DFT results

Calculations on a substitutional tungsten impurity at the tantalum site (W_Ta) in Ta2Zr3C5 in C2/m (1/6 substitution) with DFT-r2SCAN yield a lattice constant a of 10.79 Å, a lattice constant b of 3.244 Å, a lattice constant c of 7.954 Å, a mean distance from the doped site to its 6 nearest neighbours of 2.242 Å and a change in volume per atom of -0.604 %.

Calculations on As substituting for P (4-fold site) in Sr2Cu4GeP3 in P-4m2 (1 in 12) with DFT-HSE06 yield a substitution energy of -0.19 eV.

Calculations on a neutral scandium vacancy (V_Sc) (next to 12 Al and 4 Sc) in Al8Sc3La in Cm (36 atoms per supercell, pure elements as reference) with DFT-HSE06 (remark: doubtful: it includes the strain energy of another functional's geometry) yield a formation energy of 2.67 eV.

With DFT-PBEsol, we obtain for the (001) scheelite gadolinium vanadate surface (slab thickness = 8.5 Å) a largest spin moment on one atom of 6.878 μB.

With DFT-HSE06, we obtain for Ni substituting for Co in LaCoC2 in Cc (1 in 8) a substitution energy of -0.53 eV.

With HISS, we obtain for a sheet of SiSSe in P21/c (2 layers) an ionization potential of 7.26 eV.

With r²SCAN+D3(BJ), we obtain for a freestanding sheet of TaZr3S8 in R-3m (layer number N = 1) a formation energy of -1.61 eV/atom.

Calculations on In substituting for Zn in Mg4Au2Zn in R-3m (1 in 7) with PET-MAD-S 1.6 (machine-learned potential) yield a substitution energy of 0.07 eV.

Calculations on the (100) Ru3Cu2O8 surface in C2/m (slab thickness = 14.1 Å) with MACE-MPA-0 (machine-learned potential) yield a surface energy of 0.32 J/m2.

With DFT-HSE06, we obtain for the (11-20) NbLa2MgO6 surface in R-3 (slab thickness = 11.4 Å) a computed band gap of 1.20 eV.

With DFT-r2SCAN, we obtain for MoYRa2O6 in Fm-3m a density of states within about 0.2 eV of the Fermi level of 0.395 states/eV per atom.

With HISS, we obtain for a substitutional thallium impurity at the aluminum site (Tl_Al) in delafossite copper aluminum oxide in R-3m (1/16 substitution) a computed widest gap near the Fermi level of 3.882 eV and a computed gap between filled and empty levels of 3.882 eV.